[transition-state theory on ωB97M-V//r²SCAN+rVV10] amorphous SiO₂ with 4.1 OH nm⁻² after the reaction O-H* + MoOF₄ → O-MoOF₃* + HF, reaction MoOF3* + H2 → MoHOF2* + HF, 1.45 nm² cell, gas at 10 Pa (remark: not checked against measurements; one patch of a glass that a learned potential made; the slab has a lower form): Arrhenius Ea of the reaction from the adsorbed state at 250 °C = 1.82 eV, log10[k(250 °C)/s⁻¹] for the adsorbed precursor state reacting = -7.9, log10 of the reverse rate constant in s⁻¹ at 250 °C = 6.7, log10 of the reaction probability per surface collision at 250 °C = -20.0